First-principles data

Cl diffusing along the Σ11 (113)[1-10] STGB of fcc Au
functional: RPBE
remark: the same calculation in r2SCAN missed its lab check
E_segr vs the solute in its ground-state site in bulk Au (<0 = bound): -0.33 eV